Simulation summary

crystal & case & functional & remark & result \\
\hline
amorphous Al2O3 on amorphous InGaZnO4 & O atom (bonded to 1 Ga at 1.81 Å, 1 In at 2.06 Å and 1 Zn at 2.08 Å; 4.4 Å from the defect's centre; 4.9 Å into the amorphous InGaZnO4 from the interface) at a Ga vacancy with added 2 H (charge +1; 2.0 Å into the amorphous InGaZnO4 from the interface) in a stack & HSE06 ΔSCF & atoms' shifts narrowly missed their lab check; one small model of the interface; includes a wider rearrangement of the stack & O 1s CLS vs. mean BE inside defect-free a-InGaZnO₄ -0.25 eV \\
amorphous SiO₂ film on amorphous InGaZnO₄ & O atom (bonded to 1 H at 0.96 Å, 1 Zn at 2.11 Å and 2 In at 2.16 to 2.25 Å; bonded to the added H; 2.1 Å into the amorphous InGaZnO4 from the interface) at a Ga vacancy with added 3 H (charge 0; 3.0 Å into the amorphous InGaZnO4 from the interface) in a stack & PBEsol ΔSCF on HSE06 geometries & atoms' shifts narrowly missed their lab check; one small model of the interface; includes a wider rearrangement of the stack; an unsure alignment; atoms move off their sites & change in the same atom's O 1s binding energy on introducing the defect 1.65 eV; ΔE_B^initial(O 1s) vs. the same atom without the defect 0.88 eV; final-state relaxation contribution to the O 1s BE shift vs. the same atom with no defect 0.77 eV \\